Simulation summary

## gas-phase reaction B(OiPr)3 → B(OiPr)2 + OiPr
r2SCAN-D4//PBE0-D3(BJ) results
remark: not checked against measurements
ΔH_diss(298 K) of the bond: 533.0 kJ mol⁻¹

## the gas-phase reaction ScCl2(OMe) → ScCl2 + OMe
ωB97M-V//PBE0-D3(BJ) results
remark: not checked against measurements; unsure, as CCSD(T) disagrees
ΔH_diss(298 K) of the bond: 475.5 kJ mol⁻¹
ΔG_r at 298 K and 1 bar: 433 kJ mol⁻¹
ΔG_r at 500 K and 1 bar: 403 kJ mol⁻¹
ΔG_r at 700 K and 1 bar: 372 kJ mol⁻¹

## gas-phase reaction InMe2(NHtBu) → InMe2 + NHtBu
ωB97M-V//PBE0-D3(BJ) results
remark: not checked against measurements
ΔH_diss(298 K) of the bond: 297.1 kJ mol⁻¹
ΔG_r at 298 K and 1 bar: 240 kJ mol⁻¹
ΔG_r at 500 K and 1 bar: 199 kJ mol⁻¹
ΔG_r at 700 K and 1 bar: 158 kJ mol⁻¹

## gas-phase reaction B(NH2)3 → B(NH2)2 + NH2
PBE0-D3(BJ) results
remark: not checked against measurements
ΔH_diss(298 K) of the bond: 504.5 kJ mol⁻¹
reaction entropy at 298 K and 1 bar: 145 J/(mol K)

## gas-phase reaction Bi(tBu)Cl2 → BiCl2 + tBu
ωB97M(2)//PBE0-D3(BJ) results
remark: not checked against measurements
ΔH_diss(298 K) of the bond: 199.5 kJ mol⁻¹

## the gas-phase reaction ZnMeI → ZnMe + I
r2SCAN-D4//PBE0-D3(BJ) results
ΔH_diss(298 K) of the bond: 331.3 kJ mol⁻¹

## gas-phase reaction SnCl3(NC4H8) → SnCl3 + NC4H8, NC4H8: pyrrolidino
CCSD(T)//PBE0-D3(BJ) results
remark: not checked against measurements
ΔH_diss(298 K) of the bond: 252.9 kJ mol⁻¹

## gas-phase reaction Se(nPr)Cl → SeCl + nPr
CCSD(T)//PBE0-D3(BJ) results
ΔH_diss(298 K) of the bond: 261.9 kJ mol⁻¹

## gas-phase reaction AgCl(NCMe) → AgCl + MeCN, NCMe: acetonitrile
ωB97M(2)//PBE0-D3(BJ) results
remark: not checked against measurements
ΔH_diss(298 K) of the bond: 119.0 kJ mol⁻¹

## gas-phase reaction SnMe3(vinyl) → SnMe3 + vinyl
r2SCAN-D4//PBE0-D3(BJ) results
remark: not checked against measurements
ΔH_diss(298 K) of the bond: 293.8 kJ mol⁻¹

## gas-phase reaction MoOBr3 → MoOBr2 + Br
CCSD(T)//PBE0-D3(BJ) results
ΔH_diss(298 K) of the bond: 261.5 kJ mol⁻¹

## gas-phase reaction SnHI3 → SnHI2 + I
r2SCAN-D4//PBE0-D3(BJ) results
ΔH_diss(298 K) of the bond: 228.7 kJ mol⁻¹